With rev-vdW-DF2, we obtain for C adatom overlayer on Ni(111) (surface cell area 0.85 nm²) (remark: not checked against measurements; the surface itself rearranges; lies above a mixture of thinner and denser layers in rev-vdW-DF2) an E_f per adsorbate at 7.1 nm⁻² (average, referenced to CH4(g) and H2(g)) of 1.57 eV. With transition-state theory on rev-vdW-DF2//r²SCAN+rVV10, we obtain for the reaction OH* + aniline → NHPh* + H2O on Si0.5Ge0.5(100), with OH on each dimer's Si and H on its Ge, on alternate sides of the row (in-plane cell area 1.22 nm², pressure of the gas 10 Pa) (remark: this method missed its lab check on sticking probabilities; one random arrangement of the alloy; with estimated vibrations) an Arrhenius activation energy at 250 °C, relative to the adsorbed state of 1.43 eV, a log10(k/s⁻¹) from the adsorbed state at 250 °C of -1.8, a log10 of the reverse rate constant in s⁻¹ at 250 °C of 1.2 and a base-10 logarithm of the reactive sticking coefficient, 250 °C of -13.5. With rev-vdW-DF2, we obtain for Pt in place of one Cu atom 1.8 Å below the Cu(100) surface (remark: this method missed its lab check on pure metals) an energy to replace one copper atom with platinum using the elemental solids as reservoirs of -0.48 eV and a ΔE_seg (this site minus the equivalent site at 5.4 Å depth) of 0.08 eV. With LDA + Kubo-Greenwood on PBEsol geometries, we obtain for randomly distributed substitutional Al on Ta sites in TaC (#225) (c = 5.8/100 per lattice site, or 12% relative to Ta sites only, static ions, directional average) (remark: not checked against measurements) a residual resistivity ρ0 of 25.8 micro-ohm cm and a ratio of residual resistivity ρ0 to defect content of 4.5 μΩ cm per % of sites. With LC-ωPBE-D3(BJ)/SMD//B3LYP-D4, we obtain for the aqueous cleavage of the Si-F bond of Si(OSiH3)3-F (a cluster model of fluorinated SiO2) by NH3 (3 extra explicit H2O, [etchant] = 1 M, associative pathway) (remark: this method missed its lab check) an overall free-energy barrier ΔG‡ (25 °C, largest climb from the reactants or any earlier minimum) of 89.2 kJ/mol and a log10 of the reaction rate per bond in 1/s from the Eyring equation at 25 °C with 1 M etchant of -2.8. With ωB97M-V/SMD//B3LYP-D4 with no outer waters, we obtain for [Ti(OH)3(H2O)3]+ in aqueous media (geometry: distorted octahedral, multiplicity: 1) an IAO charge on Ti of 1.50 e, a mean IAO fragment charge per aquo ligand of 0.17 e, an average intrinsic atomic orbital (IAO) charge per OH ligand of -0.34 e and a maximum hydrogen IAO charge of 0.441 e. With harmonic transition-state theory on optB88-vdW//rev-vdW-DF2, we obtain for Si3H8* -> SiH3SiHSiH3* + H* on PtSi(011) with Si termination, in the b < a < c setting (remark: the same calculation in rev-vdW-DF2 missed its lab check on barriers) a log10(kf/s⁻¹) at 200 °C of 10.6, a log10(kf/s⁻¹) at 300 °C of 10.9, a log10(kf/s⁻¹) at 400 °C of 11.1, a log10 of the reverse reaction rate per site in s⁻¹ at unit coverages and 300 °C of -0.9 and a log10 of the reactive sticking probability at 300 °C of -0.8. Calculations on interstitial H near the interface of SiO2 on Si(001) (model 2) (7.3 Å into the Si from interface 1, bonded to 2 Si at charge +1, bonded to 1 Si at charge -1) with hybrid DFT (HSE06) (remark: one site in one model; a metastable level; its depth differs with its charge; this method missed its lab check; includes rebonding) yield a vertical transition level relative to the Si valence band maximum, q = -1 → 0 of 0.34 eV, a relaxation energy after the vertical transition from charge -1 to 0 of 0.30 eV and a mass-weighted displacement ΔQ between charge states 0 and -1 of 5.1 amu^½ Å. With scalar-relativistic r²SCAN, we obtain for a free pair of neutral antimony and iodine atoms (lowest electronic state found, unrestricted calculation) a spin-squared expectation value ⟨S²⟩ at 0.8 Å of 2.43, a spin-squared expectation value ⟨S²⟩ at 0.9 Å of 2.01, a spin-squared expectation value ⟨S²⟩ at 1 Å of 2.02, a spin-squared expectation value ⟨S²⟩ at 1.1 Å of 2.02, a spin-squared expectation value ⟨S²⟩ at 1.2 Å of 2.01 and a spin-squared expectation value ⟨S²⟩ at 1.3 Å of 2.01. Calculations on interstitial N in monoclinic HfO2 (total magnetic moment 0 μB for q = +1 and 1 μB for q = 0, metastable configuration at q = 0) with HISS (remark: depends on the cell's size; such values missed their lab check) yield an E(q = +1, Req of q = 0) − E(q = +1, Req of q = +1) of 1.09 eV, a Huang–Rhys factor in charge state +1, starting from the geometry of charge state 0 of 26, a 1D effective phonon energy ħΩ, charge +1, +1/0 CCD of 35 meV and a 1D effective phonon energy ħΩ, charge 0, +1/0 CCD of 32 meV. With harmonic transition-state theory on optB88-vdW//rev-vdW-DF2, we obtain for the reaction MoH2(EtCp)2* → MoH(EtCp)2* + H* on Mo(110) (remark: the same calculation in rev-vdW-DF2 missed its lab check on barriers; it probably has a faster way to split) a log10(kf/s⁻¹) at 200 °C of 12.0, a log10(kf/s⁻¹) at 300 °C of 12.2, a log10(kf/s⁻¹) at 400 °C of 12.4, a log10 of the reverse reaction rate per site in s⁻¹ at unit coverages and 300 °C of 10.1 and a log10 of the reactive sticking probability at 300 °C of 0.0. With rev-vdW-DF2//r²SCAN+rVV10, we obtain for MoO2Cl2 adsorbed on a full inhibitor layer of acetic acid (bound by AcOH + OH* → C2H3O2* + H2O; 3.9 per nm²) on OH-terminated amorphous Ta2O5 (4.7 OH nm⁻²) (1.27 nm² supercell) (remark: not checked against measurements; one patch of a glass that a learned potential made; the slab has a lower form) a molecular ΔE_ads (negative for binding) of -1.05 eV. Calculations on an In atom (bonded to 5 O and 1 H; to 5 O without the defect; 1.95 Å from the defect) at an O vacancy holding one H (charge -1; as H on metal; the missing O was bonded to 1 In and 2 Ga; nearest metals Ga at 1.9 Å, In at 2.0 Å, Ga at 2.7 Å, Zn at 3.1 Å and Zn at 3.3 Å) in amorphous InGaZnO_x (In/Ga/Zn molar ratio 2/1/1) with LAK on r²SCAN geometries (remark: such values missed their lab check, which had only other elements; a learned potential made the glass; it may ionize in a larger cell; metals trap two of the electrons, and in HSE06 such forms are almost never as stable as charge +1) yield a C_Q (e²qQ/h) of ¹¹⁵In of 151 MHz. With r²SCAN+rVV10, we obtain for wurtzite-type GaN with calcium substituted on 16.7% and hafnium on 16.7% of the cation sites ((0001) film, εxx = εyy = -2%, single SQS cell (Ga32Ca8Hf8N48)) a density of 6.406 g/cc, an effective polar phonon frequency perpendicular to c of 508 cm⁻¹ and an effective IR-active phonon frequency for E ∥ c of 461 cm⁻¹. Calculations on amorphous W50Si20N30 with one added W atom (optimized from starting points in the largest free-volume pockets, avg. over sites) with DFT (r2SCAN) (remark: not checked against measurements; a learned potential made the glass; the glass settled further at some sites) yield an E_sol vs. bulk W of 0.62 eV. With detailed balance with unit sticking on rev-vdW-DF2, we obtain for Al(C2H5)F2 adsorbed on Al-terminated γ-TiAl(110) (remark: this method missed its lab check on binding energies) a log10(kd/s⁻¹) for desorption at 200 °C of -2.4, a log10(kd/s⁻¹) for desorption at 300 °C of 1.1 and a log10(kd/s⁻¹) for desorption at 400 °C of 3.6. Calculations on gaseous PbMe (name: methyllead) with ωB97M-V//ωB97X-D3(BJ) yield an energy change of the cation on relaxation from the neutral geometry of -0.03 eV and a ΔE_relax (anion, neutral geometry → anion geometry) of -0.04 eV. Calculations on the gas-phase reaction SeHI → SeH + I with ωB97M-V//PBE0-D3(BJ) (remark: spin-orbit coupling is treated only roughly) yield a bond dissociation enthalpy at 298 K of 154.7 kJ/mol, a reaction free energy at 298 K and 1 bar of 124 kJ/mol, a reaction free energy at 500 K and 1 bar of 103 kJ/mol and a reaction free energy at 700 K and 1 bar of 82 kJ/mol. With transition-state theory on CCSD(T)//PBE0-D3(BJ), we obtain for the gas-phase reaction InMe2(dmp) + H2O → InMe2(OH) + NMe2Pr (dmp: 3-dimethylaminopropyl) (remark: not checked against measurements; the barrier from the reactants' complex may be much higher) a log10 of the pseudo-first-order rate constant in s⁻¹ at 100 Pa of co-reactant and 200 °C of -6.9, a log10 of the pseudo-first-order rate constant in s⁻¹ at 100 Pa of co-reactant and 300 °C of -5.3 and a log10 of the pseudo-first-order rate constant in s⁻¹ at 100 Pa of co-reactant and 400 °C of -4.1. With DFT (PBEsol), we obtain for Cu4RbSe3 (#123) (structure optimized with r2SCAN) a resistivity–mean free path product for transport along a, constant-λ approximation of 24.1 ×10⁻¹⁶ Ω m², a ρ₀λ product along c (constant mean free path approximation) of 150 ×10⁻¹⁶ Ω m² and a ρλ product (constant mean free path, from the direction-averaged conductivity) of 33.4 ×10⁻¹⁶ Ω m². Calculations on Ge on As's site at the coherent twin boundary on (111) in InAs (F-43m) (a rotation twin, charge -1) with DFT (r2SCAN) (remark: not checked against measurements) yield a dopant segregation energy at the site closest to the fault plane, taken from the side of the polar fault with the lower dopant energy, negative values meaning segregation is favored of 0.021 eV and a minimum segregation energy over sites near the planar fault, for the side of the polar fault on which the defect has the lower energy, negative if bound to the fault of 0.008 eV. Calculations on the reaction WOF4(g) + Si2H6(g) → WO(SiH3)F3(g) + SiH3F(g) with ωB97X-D3(BJ) yield a transition-state entropy at 298 K and 1 bar (relative to the separated reactants, singlet path) of -150.5 J/(mol K) and a zero-point contribution to the transition-state enthalpy (relative to the separated reactants, singlet path) of 4.3 kJ/mol. With rev-vdW-DF2, we obtain for the band of the antisymmetric Si-O stretch of O bonded to two Si (the higher in wavenumber of 2 such; one mode per cell) on α-cristobalite SiO2(101) with 2.4 OSiMe3 and 2.4 OH per nm² (1.6 nm² cell) (remark: one of several forms of this termination) an average length of the stretching bonds of 1.637 Å. Calculations on the reaction [SnCl(H2O)3]⁺(aq) ⇌ [SnCl(OH)(H2O)2](aq) + H⁺(aq) with ωB97M-V/C-PCM//B3LYP-D4 with no outer waters and a literature proton hydration energy (remark: the same calculation in ωB97M-V/SMD missed its lab check) yield a pKa value at 25 °C of -2.3.